Simulation summary

Task: estimate the optB88-vdW//rev-vdW-DF2 result for the reaction Mo(C6H6)2* → Mo(cyclo[CCHCHCHCHCH])(C6H6)* + H* on Si-terminated hexagonal MoSi2(10-11) (remark: the same calculation in rev-vdW-DF2 missed its lab check).
Answer: transition-state energy relative to the adsorbed reactant 1.24 eV and transition-state energy relative to the gas-phase reactant -0.11 eV